| Formula | Symmetry | Method | Result |
|---|---|---|---|
| Ti5Sn3As | P63/mcm, #193 | r2SCAN | reflectance (450 nm) 44 %; reflectance (550 nm) 44 %; reflectance (633 nm) 49 %; reflectance (650 nm) 50 % |
| CsNiRuBr6 | P312, #149 | r2SCAN+U+rVV10 | mean Bader basin volume (Cs) 39.4 Å³; mean Bader basin volume (Ni) 11.1 Å³; mean Bader basin volume (Ru) 14.7 Å³; mean Bader basin volume (Br) 34.0 Å³ |